DFT results

With rev-vdW-DF2//r2SCAN+rVV10, we obtain for the reaction H2O(g) → OH* + H* (dissociative adsorption) at neighbouring atoms of two dimers in one row (bare Ge and bare Ge) on clean Si(001)-2×1 (2.36 nm² cell) (remark: not checked against measurements; a state with two lone dangling bonds may have a lower, spin-polarized form) a product energy referenced to the separated reactants of -0.67 eV.

With optB88-vdW//r2SCAN+rVV10, we obtain for bis(ethylcyclopentadienyl)ruthenium adsorbed on (0001) face of ruthenium with atomic oxygen adsorbed in one of every four hcp hollows (2×2 periodicity) (1.01 nm² of surface per supercell) (remark: not checked against measurements; crowded by its periodic images) an adsorption energy for molecular (undissociated) adsorption, negative if favorable of -1.40 eV.